Simulation summary

formula, functional, shortest bond from adsorbate Al to surface Ta [Å], shortest bond from adsorbate Al to surface Al [Å], shortest bond from adsorbate O to surface Al [Å], Al-C bond length within the adsorbate [Å], C-C bond length within the adsorbate [Å], Al-O bond length within the adsorbate [Å]
Al(C2H5)(CH3O)(ads) on Al3Ta(110) with Al termination, rev-vdW-DF2, 2.70, 2.83, 1.90, 1.98, 1.54, 1.87